LDA on r2SCAN+rVV10 geometries predicts that a shorted capacitor of polar (Pca21) Hf0.5Zr0.5O2 (001) between Ti-ended TiN(111) electrodes (8 cation planes thick, ordered alloy, rock-salt TiN strained to fit the film, abrupt single-domain model, polarization counted from cubic fluorite, with Nb in place of the metal of the electrode's first plane at its top interface, polarized away from the top interface) (remark: not checked against measurements; the film became distorted at an interface) has an out-of-plane electric field in the film (negative when opposite to the polarization) of -2.8 MV/cm.
RPBE on r2SCAN+rVV10 geometries predicts that wurtzite Al0.86B0.14N(0001) sandwiched between short-circuited N-terminated WN(0001) electrodes (monodomain layer 8 cation planes thick, lower-fraction cation ordered into zigzag chains, abrupt junctions, WN (NiAs prototype) strained to be commensurate with the layer) (remark: not checked against measurements; the electrode is strained by up to 5.5%; an electrode reconstructed) has an out-of-plane electric field in the film (negative when opposite to the polarization) of 2.7 MV/cm.
r2SCAN+rVV10 predicts that a zero-bias MIM junction of FE ZrO2(001) (Pca2_1) with Mo(110) on both sides (8-cation-plane slab, bcc Mo in-plane strained to the film, sharp interfaces, single domain, polarization measured from the cubic fluorite phase, top interface carrying 1/2 fewer O and 1/2 extra F per outermost cation, P toward the top interface) (remark: not checked against measurements) has an out-of-plane electric field in the film (negative when opposite to the polarization) of 0.9 MV/cm.
TASK on r2SCAN+rVV10 geometries gives a zero-bias MIM junction of FE Hf0.5Zr0.5O2(001) (Pca2_1) with W(110) on both sides (8 cation planes, ordered alloy, bcc W strained to fit the film, single-domain abrupt model, P vs cubic fluorite, top-interface electrode layer of Pt instead of W, P↓ away from the top) (remark: not checked against measurements; an electrode reconstructed) an out-of-plane electric field in the film (negative when opposite to the polarization) of -1.1 MV/cm.
LDA on r2SCAN+rVV10 geometries predicts that a metal-ferroelectric-metal stack of (001)-oriented P4mm PbZr0.5Ti0.5O3 and V(001) electrodes at zero bias (17 cation planes thick, ending in (Zr,Ti)O2, ordered alloy, bcc V strained to fit the film, abrupt single-domain model) (remark: not checked against measurements; the electrode is strained by up to 5.3%; carriers spilled into the film in r2SCAN+rVV10, so barriers and fields reflect a pinned band edge, not the interface) has an out-of-plane electric field in the film (negative when opposite to the polarization) of -0.7 MV/cm.
TASK on r2SCAN+rVV10 geometries predicts that a zero-bias MIM junction of FE ZrO2(001) (Pca2_1) with W(110) on both sides (8 cation planes thick, bcc W strained to fit the film, abrupt single-domain model, polarization counted from cubic fluorite, with 1 O added for each outermost cation at its top interface, polarized toward the top interface) (remark: not checked against measurements) has an out-of-plane electric field in the film (negative when opposite to the polarization) of -1.2 MV/cm.
LDA on r2SCAN+rVV10 geometries predicts that a wurtzite AlN(0001) film sandwiched between two Pt(111) electrodes under short-circuit boundary conditions (8 cation planes thick, fcc Pt strained to fit the film, abrupt single-domain model, with 1/3 N added for each outermost cation at its top interface, polarized toward the top interface) (remark: not checked against measurements; an electrode reconstructed) has an out-of-plane electric field in the film (negative when opposite to the polarization) of -2.6 MV/cm.
TASK on r2SCAN+rVV10 geometries predicts that a shorted metal-ferroelectric-metal structure of Pca2_1 HfO2(001) with C-terminated TaC(111) as top and bottom electrodes (8 cation planes thick, rock-salt TaC strained to fit the film, single domain, polarization counted from cubic fluorite) (remark: not checked against measurements; an electrode reconstructed; an interface reacted) has an out-of-plane electric field in the film (negative when opposite to the polarization) of 5.5 MV/cm.
RPBE on r2SCAN+rVV10 geometries gives a zero-bias MIM junction of FE Hf0.5Zr0.5O2(111) (Pca2_1) with Ru(0001) on both sides (6 cation layers thick, ordered cation sublattice, hcp Ru matched to the film's in-plane cell, single-domain model with abrupt interfaces, polarization taken relative to cubic fluorite, W-substituted first electrode plane at the top interface, polarization pointing toward that interface) (remark: not checked against measurements; the film became distorted at an interface) an out-of-plane electric field in the film (negative when opposite to the polarization) of -3.1 MV/cm.
RPBE on r2SCAN+rVV10 geometries gives the VN/GaN/VN stack in short circuit ((0001)-oriented wurtzite film, N-terminated (111) electrodes) (t_FE = 8 cation layers, VN (rock salt) strained to the FE, abrupt interfaces, single domain) (remark: not checked against measurements; an electrode reconstructed; sensitive to spin) an out-of-plane electric field in the film (negative when opposite to the polarization) of 1.4 MV/cm.
LDA on r2SCAN+rVV10 geometries predicts that a wurtzite Al0.67Sc0.33N(0001) film sandwiched between two Mo(110) electrodes under short-circuit boundary conditions (8 cation planes thick, ordered alloy with zigzag chains of the rarer cation, bcc Mo strained to fit the film, abrupt single-domain model, with 1/3 N removed and 1/3 O added for each outermost cation at its top interface, polarized toward the top interface) (remark: not checked against measurements) has an out-of-plane electric field in the film (negative when opposite to the polarization) of -0.9 MV/cm.
TASK on r2SCAN+rVV10 geometries gives a shorted capacitor of wurtzite Al0.67Sc0.33N (0001) on Pt(111) and under Nb-ended NbN(111) (8 cation planes thick, ordered alloy with zigzag chains of the rarer cation, fcc Pt and rock-salt NbN strained to fit the film, abrupt single-domain model, polarized away from the top interface) (remark: not checked against measurements; the top electrode is strained by up to 5.0%) an out-of-plane electric field in the film (negative when opposite to the polarization) of 6.9 MV/cm.
r2SCAN+rVV10 gives a shorted metal-ferroelectric-metal structure of Pca2_1 Hf0.5Zr0.5O2(001) with B-terminated TiB2(0001) as top and bottom electrodes (8-cation-plane slab with ordered cations, TiB2 in the AlB2 structure epitaxially strained to the slab, atomically abrupt contacts, no domain walls, zero of polarization at cubic fluorite) (remark: not checked against measurements) an out-of-plane electric field in the film (negative when opposite to the polarization) of 5.8 MV/cm.
LDA on r2SCAN+rVV10 geometries predicts that a shorted capacitor of tetragonal (P42/nmc) ZrO2 (100) between O-ended IrO2(100) electrodes (8 cation planes thick, clamped to the polar phase's lattice, pseudocubic indices, fourfold axis in the plane along the polar phase's long axis, rutile IrO2 strained to fit the film, single domain) (remark: not checked against measurements) has a magnitude of the out-of-plane electric field in the film of 0.0 MV/cm.
TASK on r2SCAN+rVV10 geometries predicts that a short-circuited capacitor of tetragonal P4mm KNbO3(001) with Ir-terminated IrAl(001) electrodes (16 cation planes thick, ending in NbO2 below and KO above, CsCl-type IrAl strained to fit the film, abrupt single-domain model, polarized toward the top interface) (remark: not checked against measurements; the electrode is strained by up to 6.1%; sensitive to the k-mesh; carriers spilled into the film in r2SCAN+rVV10, so barriers and fields reflect a pinned band edge, not the interface) has an out-of-plane electric field in the film (negative when opposite to the polarization) of -1.9 MV/cm.
TASK on r2SCAN+rVV10 geometries gives a zero-bias MIM junction of FE Hf0.5Zr0.5O2(001) (Pca2_1) with Mo(110) on both sides (8 cation planes thick, ordered alloy, bcc Mo strained to fit the film, single domain, polarization counted from cubic fluorite, with Si in place of all the outermost cations at its top interface, polarized toward the top interface) (remark: not checked against measurements; an interface reacted) an out-of-plane electric field in the film (negative when opposite to the polarization) of -3.5 MV/cm.
TASK on r2SCAN+rVV10 geometries gives a shorted metal-ferroelectric-metal structure of Pca2_1 Hf0.5Zr0.5O2(001) with Ta-terminated TaN(111) as top and bottom electrodes (8 cation planes thick, ordered alloy, rock-salt TaN strained to fit the film, abrupt single-domain model, polarization counted from cubic fluorite, with 1 O added for each outermost cation at its top interface, polarized away from the top interface) (remark: not checked against measurements) an out-of-plane electric field in the film (negative when opposite to the polarization) of 5.6 MV/cm.
r2SCAN+rVV10 predicts that the TiN/AlN/TiN stack in short circuit ((0001)-oriented wurtzite film, Ti-terminated (111) electrodes) (8 cation planes thick, rock-salt TiN strained to fit the film, abrupt single-domain model, with 1 N added for each outermost cation at its top interface, polarized toward the top interface) (remark: not checked against measurements) has an out-of-plane electric field in the film (negative when opposite to the polarization) of 5.2 MV/cm.